Computed values

compound & space group & system & method & calculated minimum vertical band gap [eV] \\
\hline
CsInC₂S₆ & R3̄, #148 & - & HSE12s & 2.058 \\
Ba₃Se₂Te & P3̄m1, #164 & - & SOGGA & 1.762 \\
LaAgCdAs2 & P3m1 & - & r2SCAN meta-GGA & 0.844 \\
Ca₂BN₂I & R3̄m, #166 & - & r2SCAN meta-GGA & 3.508 \\
Zr₂SnPtSe₈ & P3m1, #156 & - & HSE12 & 1.619 \\
Mg2ZnAs2 & P3m1 & -1.5% biaxial strain in the (0001) plane & HSE12s & 1.763 \\
CuPt-ordered GaAlAs₂ & R3m, #160 & under 1 GPa & DD-RSH-CAM & 1.855 \\
Cd₂SnS₃ & P3̄m1, #164 & keeping the Pb₂SnS₃ lattice & HSE06 hybrid DFT & 1.369 \\